First-principles data

We ran HSE06 on Al₃In₂N₆Y (space group P3m1, No. 156) and found that its theoretical energy gap is 2.28 eV.

We ran PBE on AuCs₂I₆In (space group P4/mmm, No. 123) (remark: doubtful: it includes the strain energy of another functional's geometry) and found that its ΔEf is -0.96 eV per atom.

We ran rSCAN on an ultrathin sheet of GeSb₂Te₄ (uniaxially strained in-plane by -0.5%, normal to a shortest lattice vector) and found that its strain energy is 0.127 meV atom⁻¹ and its 2D uniaxial stress σ (positive in tension) is -0.428 N/m.

When Al₃MoNi₃Ti (space group R3m, No. 160) is calculated with PET-OMat-S (machine-learned potential), the bulk modulus is 151 GPa.